Calculated properties

crystal & space group & system & method & result \\
\hline
Sr4GeTeI2 & P2/m & +3% [100] uniaxial strain, lateral dimensions fixed & PET-OMAD-S (machine-learned potential) & E_strained − E_unstrained 4.204 meV/atom; tension-positive uniaxial stress 1.175 GPa \\
ordered Mg0.4Cd0.4Zn0.2S & I-4m2 & - & DFT-PBEsol & elastic Debye temperature θD 275.6 K \\